Crystal	System	Method	Remark	Result
nitrogen-on-oxygen substitutional defect in InGaZnO4 (amorphous, low density, 5.24 g/cm³)	site average	r2SCAN	a learned potential made the glass; not checked against measurements, and a related check on crystals missed	reaction energy for filling the oxygen vacancy with ½N2 (charge state 0 → -1, Fermi level at the CBM, negative if favorable) 0.34 eV; reaction energy for filling the oxygen vacancy with ½N2 (charge state +2 → -1, Fermi level at the CBM, negative if favorable) 0.32 eV
Cl-for-O substitution in amorphous In-Zn oxide with 1 In to every 1 Zn	oxygen site, original nearest neighbors: Zn 1.97 Å, In 2.17 Å, In 2.17 Å, In 2.22 Å	HSE06	a learned potential made the glass; not checked against measurements; one site in one model	reaction energy for filling the oxygen vacancy with ½Cl2 (charge state 0 → +1, Fermi level at the CBM, negative if favorable) -2.20 eV; reaction energy for filling the oxygen vacancy with ½Cl2 (charge state +2 → +1, Fermi level at the CBM, negative if favorable) -1.59 eV
F on O's site in amorphous In-Ga-Zn oxide (In:Ga:Zn = 4:2:3)	at an O site originally bonded to In at 2.05 Å, In at 2.10 Å, In at 2.11 Å	r2SCAN	a learned potential made the glass; not checked against measurements; one site in one model	reaction energy for filling the oxygen vacancy with ½F2 (charge state 0 → +1, Fermi level at the CBM, negative if favorable) -4.62 eV; reaction energy for filling the oxygen vacancy with ½F2 (charge state +2 → +1, Fermi level at the CBM, negative if favorable) -4.56 eV
substitutional F at the O site in amorphous Ga2O3	Ga–O bond distances of 1.86, 1.89 and 1.96 Å at this oxygen site before the defect is introduced	r2SCAN	a learned potential made the glass; not checked against measurements; one site in one model	reaction energy for filling the oxygen vacancy with ½F2 (charge state 0 → +1, Fermi level at the CBM, negative if favorable) -4.33 eV; reaction energy for filling the oxygen vacancy with ½F2 (charge state +2 → +1, Fermi level at the CBM, negative if favorable) -5.03 eV
Cl-for-O substitution in amorphous Ga-Zn oxide with 1 Ga to every 5 Zn	oxygen site, original nearest neighbors: Ga 1.82 Å, Zn 1.94 Å, Zn 2.07 Å, Zn 2.11 Å	r2SCAN	a learned potential made the glass; not checked against measurements; one site in one model	reaction energy for filling the oxygen vacancy with ½Cl2 (charge state 0 → +1, Fermi level at the CBM, negative if favorable) -1.44 eV; reaction energy for filling the oxygen vacancy with ½Cl2 (charge state +2 → +1, Fermi level at the CBM, negative if favorable) -1.70 eV
N-for-O substitution in amorphous In-Ga oxide with 3 In to every 1 Ga	oxygen site, original nearest neighbors: Ga 1.97 Å, In 2.12 Å, In 2.19 Å, In 2.32 Å	HSE06	a learned potential made the glass; not checked against measurements, and a related check on crystals missed; one site in one model	reaction energy for filling the oxygen vacancy with ½N2 (charge state +2 → -1, Fermi level at the CBM, negative if favorable) 2.39 eV
Cl-for-O substitution in amorphous In-Zn oxide with 2 In to every 1 Zn	on a host O site, original nearest neighbours Zn (1.96 Å), Zn (2.04 Å), In (2.13 Å) and In (2.20 Å)	HISS	a learned potential made the glass; not checked against measurements; one site in one model	reaction energy for filling the oxygen vacancy with ½Cl2 (charge state 0 → +1, Fermi level at the CBM, negative if favorable) -1.78 eV; reaction energy for filling the oxygen vacancy with ½Cl2 (charge state +2 → +1, Fermi level at the CBM, negative if favorable) -1.82 eV
single Cl-for-O substitution in an amorphous oxide with cation composition In:Ga:Zn = 10:1:1	O site originally coordinated by Ga (1.84 Å) and two In (2.04 and 2.14 Å)	r2SCAN	a learned potential made the glass; not checked against measurements; one site in one model; includes a lasting rearrangement of the glass	reaction energy for filling the oxygen vacancy with ½Cl2 (charge state 0 → +1, Fermi level at the CBM, negative if favorable) -2.24 eV; reaction energy for filling the oxygen vacancy with ½Cl2 (charge state +2 → +1, Fermi level at the CBM, negative if favorable) -1.84 eV
single N-for-O substitution in an amorphous oxide with cation composition In:Ga:Zn = 3:2:1	O site, defect-free cell: d(O–Ga) = 1.91 Å, d(O–In) = 2.17, 2.21 Å, d(O–Zn) = 2.24 Å	HSE06 (relaxed in HSE06)	a learned potential made the glass; not checked against measurements, and a related check on crystals missed; one site in one model	reaction energy for filling the oxygen vacancy with ½N2 (charge state 0 → -1, Fermi level at the CBM, negative if favorable) 0.00 eV; reaction energy for filling the oxygen vacancy with ½N2 (charge state +2 → -1, Fermi level at the CBM, negative if favorable) 0.79 eV
N on O's site in amorphous In-Ga-Zn oxide (In:Ga:Zn = 4:1:1)	at an O site originally bonded to Ga at 2.07 Å, In at 2.18 Å, In at 2.19 Å, In at 2.20 Å	HSE06 (relaxed in HSE06)	a learned potential made the glass; not checked against measurements, and a related check on crystals missed; one site in one model	reaction energy for filling the oxygen vacancy with ½N2 (charge state +2 → -1, Fermi level at the CBM, negative if favorable) 1.93 eV
single N-for-O substitution in an amorphous oxide with cation composition In:Ga:Zn = 1:2:1	O site with initial bond lengths O–Ga = 1.84 and 1.93 Å, O–In = 2.10 Å, O–Zn = 2.30 Å	HISS	a learned potential made the glass; not checked against measurements, and a related check on crystals missed; one site in one model	reaction energy for filling the oxygen vacancy with ½N2 (charge state 0 → -1, Fermi level at the CBM, negative if favorable) -0.83 eV; reaction energy for filling the oxygen vacancy with ½N2 (charge state +2 → -1, Fermi level at the CBM, negative if favorable) -2.31 eV
single N-for-O substitution in an amorphous oxide with cation composition In:Ga:Zn = 2:1:3	O site, defect-free cell: d(O–Ga) = 1.86 Å, d(O–Zn) = 1.99, 2.07 Å, d(O–In) = 2.24 Å	HSE06 (relaxed in HSE06)	a learned potential made the glass; not checked against measurements, and a related check on crystals missed; one site in one model	reaction energy for filling the oxygen vacancy with ½N2 (charge state 0 → -1, Fermi level at the CBM, negative if favorable) 0.19 eV
Cl-for-O substitution in amorphous Ga-Zn oxide with 5 Ga to every 1 Zn	Ga–O bond distances of 1.84, 1.92 and 1.96 Å at this oxygen site before the defect is introduced	HSE06	a learned potential made the glass; not checked against measurements; one site in one model	reaction energy for filling the oxygen vacancy with ½Cl2 (charge state 0 → +1, Fermi level at the CBM, negative if favorable) -1.34 eV; reaction energy for filling the oxygen vacancy with ½Cl2 (charge state +2 → +1, Fermi level at the CBM, negative if favorable) -1.63 eV
F-for-O substitution in amorphous In-Ga oxide with 1 In to every 5 Ga	O site, first coordination shell in the undefected structure: 2 Ga (1.83, 1.85 Å) + 1 In (2.13 Å)	HSE06	a learned potential made the glass; not checked against measurements; one site in one model	reaction energy for filling the oxygen vacancy with ½F2 (charge state 0 → +1, Fermi level at the CBM, negative if favorable) -3.77 eV; reaction energy for filling the oxygen vacancy with ½F2 (charge state +2 → +1, Fermi level at the CBM, negative if favorable) -5.95 eV
single N-for-O substitution in an amorphous oxide with cation composition In:Ga:Zn = 1:1:4	O site originally coordinated by Ga (1.82 Å) and two Zn (1.90 and 1.94 Å)	DD-PBE0	a learned potential made the glass; not checked against measurements, and a related check on crystals missed; one site in one model	reaction energy for filling the oxygen vacancy with ½N2 (charge state 0 → -1, Fermi level at the CBM, negative if favorable) -0.05 eV; reaction energy for filling the oxygen vacancy with ½N2 (charge state +2 → -1, Fermi level at the CBM, negative if favorable) -1.42 eV
Cl on O's site in amorphous Ga-Zn oxide (Ga:Zn = 2:1)	at an O site originally bonded to Ga at 1.87 Å, Ga at 1.90 Å, Ga at 1.94 Å	HSE06	a learned potential made the glass; not checked against measurements; one site in one model	reaction energy for filling the oxygen vacancy with ½Cl2 (charge state 0 → +1, Fermi level at the CBM, negative if favorable) -1.19 eV; reaction energy for filling the oxygen vacancy with ½Cl2 (charge state +2 → +1, Fermi level at the CBM, negative if favorable) -2.51 eV